We ran r²SCAN on ZrWC2 (zirconium tungsten carbide) [Pmm2, #25] (-1% strain applied along the [001] axis) and found that its first-shell Zr bond distance (max.) is 2.435 angstrom and its mean lateral strain ε_lat is 0.219 %.

When tetragonal PbTiO3 [P4mm] is calculated with r2SCAN0, the calculated band gap is 4.24 eV.

When ZrTaNb2N4 (zirconium tantalum niobium nitride) [P-6m2, #187] is calculated with r2SCAN+rVV10, the near-Fermi-level density of states (DOS, window half-width ≈ 0.2 eV) is 0.227 states/eV per atom.

We ran HSE06@PBE on ordered CdS0.5Se0.5 [I212121, #24] (-2% equibiaxial strain in (001)) (remark: doubtful: the k-mesh, or the interpolation on it, may be too coarse) and found that its calculated band gap is 1.60 eV.